Computed values

rSCAN gives a neutral niobium vacancy in NbScSi (P4/nmm) (24-atom supercell) (remark: doubtful: the average over energy may be far from the value at the Fermi level itself, and can even change the other way) a density of states within about 0.4 eV of the Fermi energy of 0.735 states/eV per atom.
r2SCAN+D3(BJ) predicts that a neutral sulfur vacancy (site 3 of 4) in S4Se6Sn4Zr (P3m1) (45-atom simulation cell, with respect to the elemental phases) has a formation energy E_f of 1.8 eV.
v2-sregTM gives a neutral tellurium vacancy (next to 1 Hf and 2 Nb) in a sheet of Hf2NbTe6 (27-atom supercell) (remark: doubtful: the result may have an error that comes from the set-up or the analysis) a workfunction of 4.8 eV.
SOGGA gives a neutral Pt vacancy (site 2 of 4) in Mg2Pt9Sb (P4/mmm) (24-atom cell, from the pure elements) a formation energy E_f of 1.8 eV.
DFT (r2SCAN) gives zirconium-site vanadium in scheelite zirconium germanate (1/8 substitution) a total spin moment ms of the cell of 1 Bohr magnetons and a highest spin moment of any atom of 0.977 Bohr magnetons.
DFT (PBEsol) gives Ge2S4SiSnTe4 (P2) a calculated band-gap energy of 0.5 eV.
hybrid DFT (HSE06) predicts that cadmium-site indium (site 1 of 7) in Cd7S6Se (R3m) (1/21 substitution) has a calculated widest band gap in the vicinity of the Fermi level of 1.350 eV and a calculated occupied-unoccupied gap of 0.000 eV.
DFT (r2SCAN) predicts that AlGa3P4 (P3m1) has a cell parameter a of 3.848 Å and a length of lattice vector c of 25.37 Å.